When a (001)-oriented cubic BaAuGa surface [#198] (10.4 Å film) is calculated with PET-OMAD-S (machine-learned potential), the surface energy γ is 0.7 J m⁻².